DFT results

formula	system	theory	remark	trap energy ET − EV for the +1/0 transition, with respect to the a-InGaZnO₄ valence band [eV]
O vacancy with added N near the amorphous SiO₂/amorphous InGaZnO₄ interface (model 2)	at a depth of 2.3 Å in amorphous InGaZnO₄ from interface 1	TASK	one site in one model; a metastable level in HSE06; includes a wider rearrangement of the stack; the same calculation in HSE06 missed its lab check	1.27